Computed values

Formula  Symmetry  System  Theory  Remark  Surface energy [J/m^2]
AuSnBi  P3m1  (112̄0) surface, 4.2 Å thin film  DFT-r2SCAN  doubtful: it includes the strain energy of another functional's geometry  0.52
Pt4Ni5  I4/mmm  (100) surface, 3.9 Å film  HSEsol  doubtful: it includes the strain energy of another functional's geometry  2.09
Ti₂TaSi₆  C222  (001) surface, 19.6 Å thin film  DFT-r2SCAN  -  2.07
K₂HSBr  P2₁/m  (010) surface, 7.2 Å thin film  DFT-r2SCAN  -  0.25